the reaction C2H6* → C2H5* + H* on Al/Ni-terminated NiAl(110) / harmonic transition-state theory on r2SCAN+rVV10//rev-vdW-DF2 (remark: the same calculation in rev-vdW-DF2 missed its lab check on barriers) / log10 of the forward rate coefficient in s⁻¹ at 200 °C -0.4 / log10 of the forward rate coefficient in s⁻¹ at 300 °C 1.7 / log10 of the forward rate coefficient in s⁻¹ at 400 °C 3.1 / log10 of the reverse reaction rate per site in s⁻¹ at unit coverages and 300 °C 7.5 / common logarithm of the reaction probability per molecule striking the surface from the gas at 300 °C -10.5
splitting of CH3NH2* into co-products CH3* and NH2* on the (111) face of rhodium / harmonic transition-state theory on optB88-vdW//rev-vdW-DF2 (remark: the same calculation in rev-vdW-DF2 missed its lab check on barriers) / log10 of the forward rate coefficient in s⁻¹ at 200 °C -7.7 / log10 of the forward rate coefficient in s⁻¹ at 300 °C -4.0 / log10 of the forward rate coefficient in s⁻¹ at 400 °C -1.5 / log10 of the reverse reaction rate per site in s⁻¹ at unit coverages and 300 °C -2.7 / common logarithm of the reaction probability per molecule striking the surface from the gas at 300 °C -9.4
splitting of CH3N(CH2)NH2* into co-products CH3NCH2* and NH2* on the (110) face of molybdenum / harmonic transition-state theory on RPBE//rev-vdW-DF2 / log10 of the forward rate coefficient in s⁻¹ at 200 °C 10.6 / log10 of the forward rate coefficient in s⁻¹ at 300 °C 11.1 / log10 of the forward rate coefficient in s⁻¹ at 400 °C 11.5 / log10 of the reverse reaction rate per site in s⁻¹ at unit coverages and 300 °C -10.6
reaction CCHCHO* + O* → CCHCO* + OH* on the Ir(111) surface / harmonic transition-state theory on RPBE//rev-vdW-DF2 / log10 of the forward rate coefficient in s⁻¹ per surface site at 200 °C, for unit coverages of the reactants -2.5 / log10 of the forward rate coefficient in s⁻¹ per surface site at 300 °C, for unit coverages of the reactants 0.5 / log10 of the forward rate coefficient in s⁻¹ per surface site at 400 °C, for unit coverages of the reactants 2.5 / log10 of the reverse reaction rate per site in s⁻¹ at unit coverages and 300 °C 0.0
reaction AlH(Cp)* → Al(Cp)* + H* on Al-terminated γ-TiAl(110) / harmonic transition-state theory on RPBE//rev-vdW-DF2 / log10 of the forward rate coefficient in s⁻¹ at 200 °C 8.6 / log10 of the forward rate coefficient in s⁻¹ at 300 °C 9.5 / log10 of the forward rate coefficient in s⁻¹ at 400 °C 10.2 / log10 of the reverse reaction rate per site in s⁻¹ at unit coverages and 300 °C 5.2
reaction Al(CH3CH(CH2)CH3)(N(CH3)2)* → Al(N(CH3)2)* + CH3CH(CH2)CH3* on Al-terminated Al3Ti(110) / harmonic transition-state theory on RPBE//rev-vdW-DF2 / log10 of the forward rate coefficient in s⁻¹ at 200 °C 2.2 / log10 of the forward rate coefficient in s⁻¹ at 300 °C 4.0 / log10 of the forward rate coefficient in s⁻¹ at 400 °C 5.2
loss of one H atom from adsorbed CH3CHCHC(CH3)O to the Al/Sc-terminated Al3Sc(111) surface, leaving CH3CCHC(CH3)O* and H* / harmonic transition-state theory on RPBE//rev-vdW-DF2 / log10 of the forward rate coefficient in s⁻¹ at 200 °C 4.5 / log10 of the forward rate coefficient in s⁻¹ at 300 °C 6.0 / log10 of the forward rate coefficient in s⁻¹ at 400 °C 7.1 / log10 of the reverse reaction rate per site in s⁻¹ at unit coverages and 300 °C 4.6 / common logarithm of the reaction probability per molecule striking the surface from the gas at 300 °C -6.4
the reaction AlH3Cl* → AlH3* + Cl* on Ru(0001) / harmonic transition-state theory on rev-vdW-DF2 (remark: this method missed its lab check on barriers; DFT didn't follow the whole path) / log10 of the forward rate coefficient in s⁻¹ at 200 °C 4.4 / log10 of the forward rate coefficient in s⁻¹ at 300 °C 5.8 / log10 of the forward rate coefficient in s⁻¹ at 400 °C 6.8 / log10 of the reverse reaction rate per site in s⁻¹ at unit coverages and 300 °C 8.9
formation of SiH2OC(CH3)(CHC(CH3)(O))* and H* from SiH3OC(CH3)(CHC(CH3)(O))* on MnP-structured RhSi(011) terminated by Si atoms (axes chosen so that b < a < c) / harmonic transition-state theory on rev-vdW-DF2 (remark: this method missed its lab check on barriers; a lower, chelated state may have been missed; the saddle is mainly another motion than the bond's breaking) / log10 of the forward rate coefficient in s⁻¹ at 200 °C 12.1 / log10 of the forward rate coefficient in s⁻¹ at 300 °C 12.2 / log10 of the forward rate coefficient in s⁻¹ at 400 °C 12.3
reaction Ru(Me-amd)(CO)* → Ru(Me-amd)* + CO* on Al-terminated RuAl(100), Me-amd: N,N'-dimethylacetamidinate / harmonic transition-state theory on r2SCAN+rVV10//rev-vdW-DF2 (remark: the same calculation in rev-vdW-DF2 missed its lab check on barriers) / log10 of the forward rate coefficient in s⁻¹ at 200 °C -10.9 / log10 of the forward rate coefficient in s⁻¹ at 300 °C -6.4 / log10 of the forward rate coefficient in s⁻¹ at 400 °C -3.2 / log10 of the reverse reaction rate per site in s⁻¹ at unit coverages and 300 °C 12.5
loss of one H atom from adsorbed CH2NH2 to the surface, forming CHNH2* and H*, on Si-terminated NbSi2(10-12) / harmonic transition-state theory on r2SCAN+rVV10//rev-vdW-DF2 (remark: the same calculation in rev-vdW-DF2 missed its lab check on barriers; the surface itself rearranges) / log10 of the forward rate coefficient in s⁻¹ at 200 °C 1.9 / log10 of the forward rate coefficient in s⁻¹ at 300 °C 3.8 / log10 of the forward rate coefficient in s⁻¹ at 400 °C 5.2 / log10 of the reverse reaction rate per site in s⁻¹ at unit coverages and 300 °C 4.8
dissociation of adsorbed SiH2SiH2 into 2 adsorbed SiH2 on the Co/Si-terminated CoSi(100) surface / harmonic transition-state theory on rev-vdW-DF2 (remark: this method missed its lab check on barriers; the saddle has no imaginary mode on a rigid slab) / log10 of the forward rate coefficient in s⁻¹ at 200 °C 6.4 / log10 of the forward rate coefficient in s⁻¹ at 300 °C 7.6 / log10 of the forward rate coefficient in s⁻¹ at 400 °C 8.5 / log10 of the reverse reaction rate per site in s⁻¹ at unit coverages and 300 °C 9.7
surface reaction SiH3SiH2SiH2_ads → SiH2SiH2_ads + SiH3_ads at the Ni/Si-terminated (111) surface of NiSi / harmonic transition-state theory on RPBE//rev-vdW-DF2 / log10 of the forward rate coefficient in s⁻¹ at 200 °C 4.5 / log10 of the forward rate coefficient in s⁻¹ at 300 °C 5.7 / log10 of the forward rate coefficient in s⁻¹ at 400 °C 6.6 / log10 of the reverse reaction rate per site in s⁻¹ at unit coverages and 300 °C -3.2
loss of one I atom from adsorbed SiFI2 to the surface, forming SiFI* and I*, on Si-terminated NiSi2(111) / harmonic transition-state theory on optB88-vdW//rev-vdW-DF2 (remark: the same calculation in rev-vdW-DF2 missed its lab check on barriers) / log10 of the forward rate coefficient in s⁻¹ at 200 °C 5.6 / log10 of the forward rate coefficient in s⁻¹ at 300 °C 6.8 / log10 of the forward rate coefficient in s⁻¹ at 400 °C 7.7 / log10 of the reverse reaction rate per site in s⁻¹ at unit coverages and 300 °C 6.2
the reaction SiCl3F* → SiCl2F* + Cl* on Si-terminated IrSi(011) (axes b < a < c) / harmonic transition-state theory on r2SCAN+rVV10//rev-vdW-DF2 (remark: the same calculation in rev-vdW-DF2 missed its lab check on barriers) / log10 of the forward rate coefficient in s⁻¹ at 200 °C 4.8 / log10 of the forward rate coefficient in s⁻¹ at 300 °C 6.1 / log10 of the forward rate coefficient in s⁻¹ at 400 °C 7.0 / log10 of the reverse reaction rate per site in s⁻¹ at unit coverages and 300 °C -10.1 / common logarithm of the reaction probability per molecule striking the surface from the gas at 300 °C -5.9
the reaction ZnCl* → Zn* + Cl* on Cu(111) / harmonic transition-state theory on rev-vdW-DF2 (remark: this method missed its lab check on barriers) / log10 of the forward rate coefficient in s⁻¹ at 200 °C 9.8 / log10 of the forward rate coefficient in s⁻¹ at 300 °C 10.2 / log10 of the forward rate coefficient in s⁻¹ at 400 °C 10.5 / log10 of the reverse reaction rate per site in s⁻¹ at unit coverages and 300 °C 11.9
SiH3OC(CH3)(CHC(CH3)(O))* → SiH2OC(CH3)(CHC(CH3)(O))* + H* on Co(0001) / harmonic transition-state theory on RPBE//rev-vdW-DF2 (remark: a lower, chelated state may have been missed; the path may rise further; it probably has a faster way to split; only an estimate, as no saddle converged; further bonds break past the saddle; the reactant is unbound in this method, so this means little) / log10 of the forward rate coefficient in s⁻¹ at 200 °C 10.1 / log10 of the forward rate coefficient in s⁻¹ at 300 °C 10.4 / log10 of the forward rate coefficient in s⁻¹ at 400 °C 10.6
reaction of adsorbed MoO(NH2)Cl4 to form adsorbed MoO(HCl)(NH)Cl3 at the molybdenum/nitrogen-terminated (001) face of beta-phase Mo2N / harmonic transition-state theory on r2SCAN+rVV10//rev-vdW-DF2 (remark: the same calculation in rev-vdW-DF2 missed its lab check on barriers; may include the slab's own magnetism) / log10 of the forward rate coefficient in s⁻¹ at 200 °C -6.6 / log10 of the forward rate coefficient in s⁻¹ at 300 °C -3.1 / log10 of the forward rate coefficient in s⁻¹ at 400 °C -0.5 / log10(k_rev/s⁻¹) at 300 °C 5.6
reaction SiBr2I* → SiBr2* + I* on Si-terminated ZrSi2(021) (axes c < a < b) / harmonic transition-state theory on RPBE//rev-vdW-DF2 / log10 of the forward rate coefficient in s⁻¹ at 200 °C 12.0 / log10 of the forward rate coefficient in s⁻¹ at 300 °C 12.1 / log10 of the forward rate coefficient in s⁻¹ at 400 °C 12.1 / log10 of the reverse reaction rate per site in s⁻¹ at unit coverages and 300 °C 3.2
the reaction SiF3CH3* → SiF2CH3* + F* on Ni-terminated δ-Ni2Si(100) (axes b < a < c) / harmonic transition-state theory on RPBE//rev-vdW-DF2 (remark: the saddle is mainly another motion than the bond's breaking; the reactant is unbound in this method, so this means little) / log10 of the forward rate coefficient in s⁻¹ at 200 °C -0.9 / log10 of the forward rate coefficient in s⁻¹ at 300 °C 1.4 / log10 of the forward rate coefficient in s⁻¹ at 400 °C 3.0
the reaction cyclo[CH(SiCl2)CHCHCHCH]* → (Cp)* + SiCl2* on Si-terminated TaSi2(10-12) / harmonic transition-state theory on RPBE//rev-vdW-DF2 (remark: no saddle was found on the path) / log10 of the forward rate coefficient in s⁻¹ at 200 °C 7.5 / log10 of the forward rate coefficient in s⁻¹ at 300 °C 8.9 / log10 of the forward rate coefficient in s⁻¹ at 400 °C 9.8 / log10 of the reverse reaction rate per site in s⁻¹ at unit coverages and 300 °C 6.6
MoOBr_ads → MoO_ads + Br_ads on silicon-terminated tetragonal MoSi2(112) / harmonic transition-state theory on optB88-vdW//rev-vdW-DF2 (remark: the same calculation in rev-vdW-DF2 missed its lab check on barriers) / log10 of the forward rate coefficient in s⁻¹ at 200 °C 6.2 / log10 of the forward rate coefficient in s⁻¹ at 300 °C 7.3 / log10 of the forward rate coefficient in s⁻¹ at 400 °C 8.1 / log10 of the reverse reaction rate per site in s⁻¹ at unit coverages and 300 °C 9.2
reaction W((CH3)3CN)2(CH3NCH2)(N(CH3)2)* → W((CH3)3CN)2(N(CH3)2)* + CH3NCH2* on Si-terminated tetragonal WSi2(112) / harmonic transition-state theory on optB88-vdW//rev-vdW-DF2 (remark: the same calculation in rev-vdW-DF2 missed its lab check on barriers; the barrier may be too low, as DFT didn't follow the whole path) / log10 of the forward rate coefficient in s⁻¹ at 200 °C 9.3 / log10 of the forward rate coefficient in s⁻¹ at 300 °C 10.0 / log10 of the forward rate coefficient in s⁻¹ at 400 °C 10.5
NiO* + * → Ni* + O* on Ni(111), with * a surface site / harmonic transition-state theory on rev-vdW-DF2 (remark: this method missed its lab check on barriers; the saddle has no imaginary mode on a rigid slab) / log10 of the forward rate coefficient in s⁻¹ at 200 °C 11.3 / log10 of the forward rate coefficient in s⁻¹ at 300 °C 11.5 / log10 of the forward rate coefficient in s⁻¹ at 400 °C 11.6 / log10 of the reverse reaction rate per site in s⁻¹ at unit coverages and 300 °C 10.5